With HISS, we obtain for interstitial O near the interface of SiO2 on Si0.75Ge0.25(001) strained to Si (1.7 Å into the Si0.75Ge0.25 from interface 1, bonded to 3 Si at charge +2, bonded to 2 Si at charge 0) (remark: one site in one model; a metastable level in HSE06; its rebonding leaves an atom further out short of a bond; the same calculation in HSE06 missed its lab check) a +2/+1 trap level above the Si₀.₇₅Ge₀.₂₅ valence band edge of 0.35 eV.
Calculations on a Si dangling bond (backed by two Si and one Ge) with B in place of the Si near the interface of HfO2/SiO2 on Si0.75Ge0.25(001) strained to Si (d = 0.5 Å into Si₀.₇₅Ge₀.₂₅, measured from interface 1 (SiO₂ on the upper (001) face of Si₀.₇₅Ge₀.₂₅)) with TASK (remark: one site in one model; the same calculation in HSE06 missed its lab check) yield a 0/-1 trap level above the Si₀.₇₅Ge₀.₂₅ valence band edge of 0.57 eV.
Calculations on B on Si's site with added H near the interface of pseudomorphic Si0.75Ge0.25 on Si(001) (0.7 Å deep in Si₀.₇₅Ge₀.₂₅, measured from interface 1) with TASK (remark: one site in one model; a metastable level in HSE06; the passivant doesn't stay bonded at the defect; the same calculation in HSE06 missed its lab check) yield a -1/-2 trap level above the Si₀.₇₅Ge₀.₂₅ valence band edge of 0.36 eV.